DFT results

- WSr3O6 (space group Pnma), temperature: 300: r²SCAN+U lattice thermal conductivity along the c axis at 300 K (BTE, r2SCAN+U) 1.36 W/(m·K)
- N3H12CsGe4Br12 (space group R3): r²SCAN+rVV10 ρ 3.50 g/cm³, cohesive energy Ec 3.09 eV atom⁻¹
- Be11Zn2S12 (space group C2): Slack's formula on r²SCAN's elastic constants phonon thermal conductivity at T = 300 K (Slack model) 6.9 W/(m·K)
- Cu2GeO3 (space group Cmc21): r²SCAN+U ΔHf -1.14 eV atom⁻¹